First-principles data

HSE06 gives a neutral Ba_i center in AgBaS2SeY (Cmcm) (36-atom cell) a computed largest gap near EF of 2.088 eV and a computed E_gap (HOMO-LUMO) of 0.000 eV. r²SCAN gives Sb4Zr5 (P6_3/mcm) a cell length a of 8.816 Å and a lattice parameter c of 5.958 Å.